Simulation summary

At the BEEF-vdW level, a (100) thin film of ScPd₇Ge₂ (approximately 8 Å thick, indexed in the ordered unit cell, with Ni on the outermost Pd sites) (remark: doubtful: the cells may differ in a second way, such as a distortion that only some of them made, so their differences needn't come from the stated change) shows a workfunction of 4.48 eV.
At the r2SCAN meta-GGA level, the (110) surface plane of TiRuCoGe in F4̄3m, No. 216 (4.2-Å-thick slab) (remark: doubtful) shows a workfunction of 4.22 eV.
According to r2SCAN meta-GGA, the (10-10) surface of Mn6Ge2P in P-62m (10.9 Å film) has a workfunction of 4.27 eV.
At the DFT (PBEsol) level, a two-dimensional crystal of V₂Se₃ shows a workfunction of 4.98 eV.
According to MS0, the (100) surface of ZrTiSi4 in Pmma (7.2 Å film) has a workfunction of 4.32 eV.
According to r²SCAN+D3(BJ)-ATM, the (110) surface of Ta4Ru3Al in P4/mmm (10.6 Å film) has a workfunction of 4.49 eV.
At the DFT (PBEsol) level, the (110) surface plane of Y₅Cu₄Al in P4/mmm, No. 123 (7.3-Å-thick slab) shows a workfunction of 3.37 eV.
According to DFT (PBEsol), the (010) surface plane of Ta₅Pt in Cmmm, No. 65 (20.2-Å-thick slab) has a workfunction of 4.74 eV.
At the DFT (PBEsol) level, the (110) surface plane of L21 UNi₂In (9.0-Å-thick slab) shows a workfunction of 3.23 eV.
At the DFT (PBEsol) level, a (110) thin film of WIr₂Ga (thickness of about 10 Å, with substitution of the outermost Ga by Al) shows a workfunction of 4.87 eV.
According to HISS, the (112̄0) surface plane of Ca₃Mg₄Y₂ in P3̄m1, No. 164 (11.0-Å-thick slab) has a workfunction of 3.31 eV.
According to BLYP, the (110) surface plane of La₈PtAu₂ in C2/m, No. 12 (10.0-Å-thick slab) has a workfunction of 1.55 eV.
At the WC level, the (110) surface plane of ScZrPtPd in F4̄3m, No. 216 (9.3-Å-thick slab) shows a workfunction of 3.66 eV.
At the DFT (PBEsol) level, the (110) surface plane of MnFe₅Ni₄ in P4mm, No. 99 (3.4-Å-thick slab) shows a workfunction of 4.67 eV.
According to DFT-LDA, the (100) surface plane of TiAl₂ in Pmmn, No. 59 (7.7-Å-thick slab) has a workfunction of 3.92 eV.
At the r2SCAN meta-GGA level, the (101) surface plane of YMnGe in P4/nmm, No. 129 (10.3-Å-thick slab) (remark: doubtful) shows a workfunction of 4.31 eV.